Computed values

Within PBEsol on HSE06 geometries, interstitial H (charge +1; 0.7 Å into the Si from the interface; nearest its centre are H at 0.0 Å, Si at 1.6 Å and Si at 1.6 Å) in a stack of SiO$_2$ layer on the (111) surface of silicon (remark: atoms' shifts narrowly missed their lab check; one small model of the interface) is found to have an initial-state Si 2p binding-energy shift caused by the defect (mean over 2 atoms 4.0 Å from the defect's centre) of 0.41 eV.